Calculated properties

* triclinic C22H12N2O2S (P-1), P = 4 GPa: r2SCAN+D3(BJ) (remark: doubtful: the cell isn't fully relaxed) computed VBM–CBM gap 0.7 eV
* trigonal ordered Cd0.5Hg0.5S0.5Se0.5 (P3m1): DFT-HSE06 computed smallest direct gap 0.761 eV
* monoclinic ordered In0.25Al0.125Ga0.625P0.75Sb0.25 (Pm): DFT-HSE06 computed smallest direct gap 0.405 eV
* SrCrF6 (Fm-3m): DFT-r2SCAN (remark: doubtful: the run may have ended in a false, metastable or unconverged electronic or spin state) mean density of states in a window of roughly ±0.2 eV centred on EF 0.980 states/eV per atom, DOS spin polarization near EF 100 %
* 2H-VS2 (P63/mmc), +3.6% [1-100]/[0001] shear strain: r2SCAN+rVV10 mean density of states in a window of roughly ±0.2 eV centred on EF 0.180 states/eV per atom, DOS spin polarization near EF -47.88 %, maximum local spin moment 0.983 μ_B
* tetragonal Cd2HgSe3 (I4/mmm): DFT-r2SCAN density ρ 7.853 g/cc, average nearest-neighbor distance 2.836 Å, length of lattice vector a 4.018 Å, length of lattice vector c 17.35 Å, mean bond length between the Se site and its 6 nearest neighbours 2.858 Å
* tetragonal CdCu4S5 (I-4), in the unit cell of MnCu4S5: BEEF-vdW mean density of states in a window of roughly ±0.2 eV centred on EF 0.730 states/eV per atom
* orthorhombic RuGa2 (Fddd), -0.5% equibiaxial strain in (001): B3PW91 computed VBM–CBM gap 0.9 eV [expt.: unstrained RuGa2 (Fddd): optical gap 0.85 eV (300 K, direct)]
* Sr2Bi2S7 (Imma), at 8 GPa: DFT-r2SCAN length of lattice vector a 9.671 Å, lattice parameter b 10.43 Å, density ρ 5.252 g/cc, average nearest-neighbor distance 2.594 Å, ΔV/V0 -11.88 %
* monoclinic KAgCdS2 (P2/c): PET-OMAD-S (machine-learned potential) frequency of the lowest Γ-point optical mode (negative values denote imaginary frequencies) 23.90 cm⁻¹
* tetragonal AgCd2AlTe4 (I-42m): TPSSh volume 33 A^3/atom
* orthorhombic Zr4TiTaN6 (Amm2), +1% equibiaxial strain in (100): PET-MAD-S 1.6 (machine-learned potential) total energy per atom referenced to zero strain 4.210 meV/atom, mean in-plane stress (negative in compression) 5.649 GPa